compound & case & functional & remark & log10 of the desorption rate constant in s⁻¹ (200 °C) & log10 of the desorption rate constant in s⁻¹ (300 °C) & log10 of the desorption rate constant in s⁻¹ (400 °C) \\
\hline
Al(EtCp) adsorbed on Al/Ru-terminated RuAl(110) & - & detailed balance with unit sticking on optB88-vdW//rev-vdW-DF2 & the same calculation in rev-vdW-DF2 missed its lab check on binding energies & -15.4 & -9.6 & -5.5 \\
cod adsorbed on Al/Cu-terminated θ-CuAl2(101) & cod: 1,5-cyclooctadiene & detailed balance with unit sticking on rev-vdW-DF2 & this method missed its lab check on binding energies & 9.9 & 10.9 & 11.7 \\
cyclo[CH(CH3)CH2CH2CH2CH2] adsorbed on Si-terminated HfSi(210) (axes b < c < a) & - & detailed balance with unit sticking on rev-vdW-DF2 & this method missed its lab check on binding energies & 10.1 & 11.2 & 12.0 \\
CH4 on Al-terminated Ni2Al3(10-11) & - & detailed balance with unit sticking on optB88-vdW//rev-vdW-DF2 & the same calculation in rev-vdW-DF2 missed its lab check on binding energies & 10.8 & 10.9 & 11.0 \\
NiI2 on Al-terminated NiAl(100) & - & detailed balance with unit sticking on optB88-vdW//rev-vdW-DF2 & the same calculation in rev-vdW-DF2 missed its lab check on binding energies & -40.0 & -30.1 & -23.1 \\
(CH3)3CNH2 adsorbed on the Pt (111) facet & - & detailed balance with unit sticking on optB88-vdW//rev-vdW-DF2 & the same calculation in rev-vdW-DF2 missed its lab check on binding energies & 1.0 & 3.8 & 5.7 \\
adsorbed HN(CH3)2 on the Al-terminated ZrAl3(110) slab in the D0₂₃ structure & - & detailed balance with unit sticking on optB88-vdW//rev-vdW-DF2 & the same calculation in rev-vdW-DF2 missed its lab check on binding energies & 4.1 & 6.3 & 7.7 \\
cyclo[CH2CH2CH2CH2CH2](ads) on Ti5Si3(0001), Si/Ti-terminated & - & detailed balance with unit sticking on optB88-vdW//rev-vdW-DF2 & the same calculation in rev-vdW-DF2 missed its lab check on binding energies; the program warned about an electronic state & 10.8 & 11.9 & 12.7 \\